Calculated properties

When the (100) surface of In2BSb3 (I-4m2) (4.2 Å film) is calculated with HSEsol, the calculated E_gap is 0.60 eV.
When the (110) facet of Pd₃MoHf₄ (P4/mmm, No. 123) (t_film = 6.9 Å) is calculated with HSE12s (remark: doubtful), the density of states within about 0.2 eV of the Fermi energy is 0.779 states/eV per atom.
We ran LDA on the (101) surface of Mg4ZnIn5 (P4/mmm) (9.4 Å film) and found that its density of states within about 0.2 eV of the Fermi energy is 0.370 states/eV per atom.
We ran r2SCAN+SOC on hafnium diantimonide (P4/nmm, No. 129) and found that its density of states within about 0.4 eV of the Fermi energy is 0.316 states/eV per atom.
When RhBiS (P213) is calculated with PBE0, the optical transition energy (median) is 3.550 eV.
We ran MS0 on Ta replacing W (TaW) (site 1 of 2) in W₃O₈ (P2/c, No. 13) (16.7% Ta doping) (remark: doubtful: the average over energy may be far from the value at the Fermi level itself, and can even change the other way) and found that its density of states within about 0.4 eV of the Fermi energy is 0.344 states/eV per atom.
We ran HSEsol on the (100) facet of Sn₂Pb₃SSe₄ (I4/mmm, No. 139) (t_film = 8.5 Å) and found that its calculated E_gap is 1.33 eV.
When a neutral Ir vacancy (VIr) (next to 8 Ir and 4 Ni) in NiIr₆Ru (P4/mmm, No. 123) (32-site supercell) is calculated with WC, the density of states within about 0.4 eV of the Fermi energy is 1.136 states/eV per atom.
We ran HISS on Zn₂HfMg (Fm3̄m, No. 225) and found that its density of states within about 0.4 eV of the Fermi energy is 0.245 states/eV per atom.
We ran PET-MAD-S 1.6 (machine-learned potential) on Hg₄CdMgS₆ (Cm, No. 8) and found that its incompressibility is 56 GPa.
When an isolated sheet of TiZr₂HfS₈ (P2, No. 3) (1 ML) is calculated with HSE06+D3, the CBM depth below vacuum is 5.27 eV.
When Mo₃TaTi (Fmm2, No. 42) is calculated with r2SCAN, the unit cell dimension a is 3.184 Å, the unit-cell parameter b is 4.579 Å, the unit-cell parameter c is 22.15 Å, the density is 10.63 g/cm³, the mean nearest-neighbour distance is 2.700 Å and the closest atom–atom distance is 2.671 Å.
When Hf₂As (P4/nmm, No. 129) is calculated with r2SCAN, the unit cell dimension a is 3.877 Å, the unit-cell parameter c is 7.580 Å, the density is 12.59 g/cm³, the mean nearest-neighbour distance is 2.747 Å and the mean nearest-neighbour (NN) distance of hafnium for a coordination number of 5 is 2.788 Å.
When the (100) facet of iron monoboride (Cmcm, No. 63) (t_film = 8.5 Å) is calculated with r2SCAN (remark: doubtful), the electron work function is 4.47 eV. Experimentally, FeB (Pnma) has a work function of 3.6 eV.
We ran PBEsol on ordered Cd₀.₇₅Zn₀.₂₅Te (I4̄2m, No. 121) and found that its formation energy is -0.38 eV/atom.
When Sn replacing Sb (SnSb) in CuSbSe (P2₁3, No. 198) (1 out of 8) is calculated with TM (remark: doubtful: it includes the strain energy of another functional's geometry), the substitution energy E_sub is -0.53 eV.
We ran PET-OMat-S (machine-learned potential) on AlZn₂Y₃Mg₃ (P6̄2m, No. 189) (remark: doubtful: it relaxed to a cell whose proportions differ from the given one's by over 8%) and found that its lowest optical phonon frequency at Γ (imaginary shown as negative) is 101.3 1/cm.
When the (001) surface of Ni8Te (I4/mmm) (3.6 Å film) is calculated with PBEsol+DMFT, the max. long-lived d moment (PM state) is 0.648 Bohr magnetons, the highest instantaneous on-site magnetic moment of the d electrons is 1.030 Bohr magnetons and the QP mass enhancement is 4.390.
We ran r2SCAN on B replacing C (BC) in Ge₆Si₃C (I4̄m2, No. 119) (1 out of 5) and found that its density of states within about 0.4 eV of the Fermi energy is 0.098 states/eV per atom.
We ran r2SCAN on MnLaSbO₆ (P312, No. 149) and found that its volume is 13.2 Å³/atom.
We ran r2SCAN+SOC on the (110) facet of WVGeSi₃ (P4mm, No. 99) (t_film = 9.0 Å) and found that its electron work function is 4.26 eV.
When a neutral interstitial B atom (Bᵢ) in In₃RhIr₂Mg₃ (P6̄2m, No. 189) (27-site supercell) is calculated with TM, the density of states within about 0.4 eV of the Fermi energy is 0.403 states/eV per atom.
When Cr₄CP₃ (C2, No. 5) is calculated with mBEEF, the density of states within about 0.4 eV of the Fermi energy is 0.625 states/eV per atom.
We ran r2SCAN on neutral Rh on the Zn site (RhZn) (site 3 of 3) in Zn₂Rh₃Zr (P3̄m1, No. 164) (36-atom supercell, elemental reference states) and found that its formation energy is 1.84 eV.
We ran MACE-MPA-0+D3(BJ) (machine-learned potential) on SnGa₄Sb₂Te (Fmm2, No. 42) and found that its incompressibility is 49 GPa.
We ran PBEsol on a neutral N interstitial in Ca6FeN5 (P63/mcm) (24-atom cell, from the pure elements) and found that its formation energy is -0.14 eV.
We ran HSE12 on the (010) facet of Al₂MgBa₂As₄ (C2/m, No. 12) (t_film = 8.1 Å) (remark: doubtful: it includes the strain energy of another functional's geometry) and found that its surface energy is 0.84 J m⁻².
When Mn replacing Ti (Mn_Ti) (site 2 of 3) in VTi₃O₆ (Pm, No. 6) (1 out of 9) is calculated with PBEsol, the unit cell dimension a is 4.941 Å, the unit-cell parameter b is 2.941 Å, the unit-cell parameter c is 7.393 Å, the average distance from the dopant site to its 6 nearest neighbors is 2.155 Å and the ΔV_atom/V_atom is 0.999 %.
We ran HSE06 on AsTe2 (C2/m) and found that its calculated minimum direct energy gap is 0.987 eV.
We ran r2SCAN on In replacing Zn (InZn) in Zn₄P₆N₁₂O (I4̄3m, No. 217) (1 out of 8) and found that its unit cell dimension a is 8.070 Å, its average distance from the dopant site to its 4 nearest neighbors is 2.255 Å and its ΔV_atom/V_atom is 1.738 %.
We ran r2SCAN on Hf replacing Ta (HfTa) in β-TaNO (1 out of 8) and found that its unit cell dimension a is 5.001 Å, its unit-cell parameter b is 5.089 Å, its unit-cell parameter c is 5.160 Å, its average distance from the dopant site to its 7 nearest neighbors is 2.164 Å and its ΔV_atom/V_atom is 1.205 %.
When NiPdLaSb₂ (P4/nmm, No. 129) is calculated with PBEsol, the volume is 20.8 Å³/atom.